Computed values

Compound & Space group & System & Method & Frequency below which heat is carried in 100 nm grains (50%) [cm-1] & Frequency below which heat is carried in 100 nm grains (90%) [cm-1] \\
\hline
tetragonal Zn$_2$SiS$_4$ & I$\bar{4}$2m & at a temperature of 300 K & r²SCAN & 62 & 91 \\
monoclinic BaCo$_2$Sn$_2$O$_7$ & C2/m & at a temperature of 300 K & r²SCAN+U & 92 & 312 \\
monoclinic HfTaO$_3$N & P2$_1$ & at a temperature of 600 K & r²SCAN & 92 & 324 \\
monoclinic BaSn$_2$O$_3$ & C2 & at a temperature of 300 K & r²SCAN & 35 & 333 \\